First-principles data

| compound | symmetry | case | expt. | functional | remark | result |
|---|---|---|---|---|---|---|
| non-crystalline InGaZnO4 formed by cooling at 270 kelvin per picosecond | - | O atom (bonded to 2 Ga and 2 Zn; 3.08 Å from the defect) at an O vacancy holding two H (charge +2; as one H on metal and a hydroxyl; the missing O was bonded to 3 Zn; nearest metals Zn at 1.8 Å, Zn at 2.2 Å, Zn at 2.5 Å, Zn at 3.2 Å and In at 3.7 Å) | - | DFT-r2SCAN | such values missed their lab check; a learned potential made the glass | C_Q (e²qQ/h) of ¹⁷O -2.98 MHz; quadrupole asymmetry parameter η 0.10 |
| OH-terminated α-cristobalite SiO2(101) bearing 4.9 single Si–OH groups per square nanometer | - | surface O atom (bonded to H and Si, and to Ru of the adsorbate; level with the adsorbate-free surface's top heavy atom) beside the adsorbed product of the step O-H* + Ru(EtCp)(dmpd) → O-Ru(EtCp)* + Hdmpd (dmpd = 2,4-dimethylpentadienyl), θ = 0.61 nm⁻² | - | HSE06 ΔSCF on r²SCAN+rVV10 geometries | its lab check passed, but had no case like this; the product may have lower forms | O 1s core-level binding energy (CLBE, from the surface's pre-adsorption vacuum level, aligned to one measured peak) 539.23 eV; O 1s CLS relative to the substrate component 1.28 eV |
| clean Mo(110) surface | - | C atom (bonded to H and 2 C, and to Mo of the surface; one of 2 alike) of intact adsorbed Pt(MeCp)Me3, θ = 0.89 nm⁻² | - | PBEsol ΔSCF on r²SCAN+rVV10 geometries | its lab check passed, but had no case like this; partly dissociated, with a bond stretched by over 18% | C 1s core-electron binding energy (CEBE) from EF on a scale anchored to one measured line 283.70 eV |
| C15 ScAl2 | Fd-3m | - | formation enthalpy -141.6 kJ/mol (reaction calorimetry) | rev-vdW-DF2 | - | formation enthalpy -0.50 eV per atom |
| gaseous AlH(SiH3) | - | name: hydrido(silyl)aluminium | - | binary-encounter-Bethe (BEB) theory on Hartree-Fock orbitals with an ωB97M-V threshold | not checked against measurements | σ_ion (total, electron impact, 50 eV) 9.04 Å²; σ_ion (total, electron impact, 70 eV) 8.74 Å²; σ_ion (total, electron impact, 100 eV) 7.87 Å²; σ_ion (total, electron impact, 200 eV) 5.59 Å²; σ_ion (total, electron impact, 500 eV) 3.02 Å²; σ_ion (total, electron impact, 1000 eV) 1.76 Å² |
| hcp Ru(0001) roughened by a half-monolayer strip of its own atoms between two straight steps | - | step-step distance approx. 14.1 Å, in-plane cell area 76 Å² | - | r²SCAN + Boltzmann transport | this method missed its lab check | non-specularity 1 − p of electron scattering (0 if specular) 0.452; Δρ·d per surface, thick-film limit, averaged over current directions 3.23 μΩ cm nm; product of film thickness and extra resistivity from each surface of a thick film, in the [11-20] direction along the step edges 1.88 μΩ cm nm; thickness times the resistivity added by one surface of a thick film, for current crossing the steps along [1-100] 4.60 μΩ cm nm |
| HfZrO4 (hafnium zirconium oxide) | Cmmm | interstitial chromium atom | - | DD-RSH-CAM | a lower state may be missing; this method missed its lab check on levels | ZPL energy for hole capture by the +2 charge state 4.32 eV; lattice relaxation energy for hole capture by the +2 charge state 1.68 eV; avg. phonon energy (h⁺ capture at q = +2) 63 meV; lower bound on the electron–phonon coupling strength (Huang–Rhys S) for hole capture at defect charge +2 26.6; classical activation barrier to radiationless hole capture at a centre of charge +2 1.04 eV; free-to-bound emission peak (radiative hole capture, initial q = +2) 2.64 eV |
| Cu | Fm-3m | free-standing 0.72 nm thick (100) film, 4 atomic layers, 300 K, current along [011] | - | DFT-r2SCAN | not checked against measurements | ballistic Landauer conductance per unit width at μ − EF = -0.2 eV 10.3 G₀/nm; ballistic Landauer conductance per unit width at μ − EF = -0.1 eV 10.7 G₀/nm; ballistic Landauer conductance per unit width at μ − EF = +0.1 eV 11.8 G₀/nm; ballistic Landauer conductance per unit width at μ − EF = +0.2 eV 12.3 G₀/nm |